Simulation summary

When MnAu5Sb (P4/mmm, #123) is calculated with MACE-MPA-0 (machine-learned potential), the K0 is 87 GPa.
When YPtPO (P4/nmm, #129) (same cell size and shape as LaPtPO) is calculated with LDA (VWN), the calculated band gap is 0.00 eV.
We ran LDA on ordered MgS0.25Se0.75 (P3m1, #156) and found that its calculated band gap is 2.54 eV.
When MnPd2PtNi4 (P4/mmm, #123) is calculated with HSE06 (remark: doubtful: it includes the strain energy of another functional's geometry), the formation energy from the elements is -0.25 eV atom⁻¹.